{"formula": "Zr2Ti3Ge4", "sg": "Pnma", "case": "(121) surface", "xc": "r2SCAN", "work function [eV]": 4.31}